DFT results

[r2SCAN+rVV10] (Bi, Sc) co-substituted perovskite SrTiO3 (2 Bi on Sr sites and 2 Sc on Ti sites per 8 formula units), Cc structure, single quasi-random supercell, no applied stress, pseudo-cubic axes a, b, c from shortest to longest (remark: not checked against measurements; the cell is polar, so this may be a frozen ferroelectric's response; omits the quantum motion that keeps real SrTiO3 non-polar; includes local shifts around the defects): ionic polarisation using formal charges = 29.0 μC/cm2
[LAK on r2SCAN geometries] a-InGaZnO (In:Ga:Zn = 1:3:6), O atom (bonded to 1 In, 1 Ga and 1 Zn at 1.83 to 2.06 Å), pristine, quenched model 8 (remark: such values missed their lab check; a learned potential made the glass): ¹⁷O quadrupolar coupling constant C_Q = 4.06 MHz